DFT results

[B2GP-PLYP-D3(BJ)//ωB97X-D3(BJ)] gaseous WFCl, name: chlorofluorotungsten (remark: not checked against measurements; a ground state's spin is unsure): adiabatic ionization energy (AIE) = 8.29 eV, vertical electron affinity = 1.16 eV, adiabatic electron affinity = 1.54 eV, VDE (anion) = 1.96 eV
[HSE06 on r2SCAN geometries] BAs (F-43m), slip by 1/2[1-10] on (111), in the shuffle set, under 3% compressive strain along the plane's normal, counting the work against that constant stress (remark: not checked against measurements): unstable stacking energy, atoms relaxed only perpendicular to the fault plane = 3601 mJ/m²
[rev-vdW-DF2//r2SCAN+rVV10] hexafluoroacetylacetone (enol) adsorbed on α-cristobalite SiO2(101) with 2.4 OSiMe3 and 2.4 OH per nm², coverage 0.61 per nm², intact (remark: not checked against measurements; distant slab atoms move, so it may depend on the cell's size; one of several forms of this termination; at best metastable, as a reacted form is lower in r2SCAN+rVV10): adsorption energy, negative when adsorption is favourable = -0.52 eV
[RPBE-D3//r2SCAN+rVV10] atomic F on Cl/Ge(100)-(2×1) with a single Cl bonded to every dimer atom, coverage 0.78 per nm² (remark: not checked against measurements; a bond of the surface opens): adsorption energy, negative when adsorption is favourable = -3.14 eV, adsorption energy relative to ½ F2 = -2.16 eV
[ωB97X-D3(BJ)] gaseous SnH2(py)⁻, doublet, anion of: dihydrido(pyridine)tin: distance between the central Sn atom and a coordinating H atom = 1.789 Å, internuclear separation R(Sn–N) = 2.177 Å, hydrogen–tin–hydrogen angle = 92 degrees, H–Sn–N interatomic angle = 93 degrees
[r²SCAN] amorphous mixed oxide of indium, gallium and zinc in the atomic proportions 1:1:2, Ga atom (bonded to 4 O; 3.30 Å from the defect) at interstitial H (charge -1; as a hydroxyl; nearest metals Zn at 2.5 Å, In at 2.6 Å, Zn at 2.6 Å, Zn at 2.9 Å and Zn at 3.0 Å) (remark: not checked against measurements; a learned potential made the glass; it may ionize in a larger cell; metals trap two of the electrons, and in HSE06 such forms are almost never as stable as charge +1; includes a lasting rearrangement of the glass; without the cell's charged background, about 0.2 eV higher per unit of positive charge; with the core hole its sign may differ): Ga 1s XPS binding energy shift (initial-state approximation) referenced to the mean of all Ga sites in the defect-free film = -0.21 eV, defect-induced initial-state shift in the Ga 1s binding energy of the same atom = 0.05 eV
[a collision-limit estimate on PBE0-D3(BJ)] gas-phase reaction [Hf(OiPr)4]2 → 2 Hf(OiPr)4 (remark: not checked against measurements): log10 k_∞ (s⁻¹), upper bound, 200 °C = 8.6, log10 k_∞ (s⁻¹), upper bound, 300 °C = 11.4
[transition-state theory on r2SCAN+rVV10] OH-terminated amorphous TiO2 (4.1 OH nm⁻²), reaction O-H* + Hf(NMe2)4 → O-Hf(NMe2)3* + HNMe2 (Hf(NMe2)4 = tetrakis(dimethylamido)hafnium) at a full inhibitor layer of trimethoxy(propyl)silane (bound by Si(nPr)(OMe)3 + H* → SiC5H13O2* + CH4O; 2.0 per nm²), less one molecule per cell,, 1.46 nm² cell, gas at 10 Pa (remark: not checked against measurements; from a constrained structure, not a true saddle; one patch of a glass that a learned potential made; with estimated vibrations): E_a(from adsorbed state, 250 °C) in the Arrhenius rate law = 0.05 eV, log10 A (s⁻¹), reaction from the adsorbed state, 250 °C = 9.2, log10 of the first-order rate constant for reaction of the adsorbed species, in s⁻¹, at 250 °C = 8.8, log10 of the backward rate constant (s⁻¹) at 250 °C = 2.1, log10 of the reaction probability per impingement at T = 250 °C = -2.6
[r2SCAN-D4/SMD//B3LYP-D4] the aqueous oxidation of the Si-Ge bond of SiHF2-GeH3 (a cluster model of SiGe) by peracetic acid, 3 further explicit waters, etchant at 1 mol/L, multistep oxidation (remark: this method missed its lab check; the change with temperature is unreliable; ωB97M-V's barriers for Ge and SiGe are far above those from measured etch rates): log10 k (Eyring, per bond, k in s⁻¹, 80 °C, 1 M etchant) = 7.9
[ωB97M-V/SMD//B3LYP-D4] the aqueous cleavage of the Y-O bond of Y(OH)2(H2O)-OY(OH)2(H2O) (a cluster model of Y2O3) by OH⁻, 3 further explicit waters, etchant at 1 mol/L, hydrolysis (remark: this method missed its lab check; includes the metal's uptake of water; the metal may hold too few waters; forms with a further bridge, which can be much lower, were left out): Gibbs energy change ΔG for forming the prereaction complex from the separated reactants at 25 °C = -77.1 kJ/mol, Gibbs free energy of activation for Y–O bond cleavage at 25 °C relative to the separated reactants = -39.2 kJ/mol, Gibbs free energy of the product complex relative to the separated reactants at 25 °C = -41.7 kJ/mol
[r²SCAN] Ta (tantalum) (Im-3m, no. 229), under a constant hydrostatic pressure of 8 GPa, in tension along [111], other stresses relaxed, stress and strain counted from the hydrostatic state (remark: past the first instability in r2SCAN): volumetric strain at a tensile strain of 37.5% = 13.8 %, volumetric strain at a tensile strain of 40% = 14.4 %
[harmonic transition-state theory on rev-vdW-DF2] surface reaction (CH3)2NNH2_ads → CH3N(CH3)NH_ads + H_ads on HfN(100), Hf/N termination (remark: this method missed its lab check on barriers; the program warned about an electronic state; the barrier may be too low, as DFT didn't follow the whole path): log10(k_1/s⁻¹), forward step, T = 200 °C = 7.7, log10(k_1/s⁻¹), forward step, T = 300 °C = 8.6, log10(k_1/s⁻¹), forward step, T = 400 °C = 9.2, common logarithm of the rate constant of the back reaction in s⁻¹ per site, at 300 °C and unit coverages = -0.7, log10 of the probability of reaction per surface impingement from the gas at 300 °C = 0.0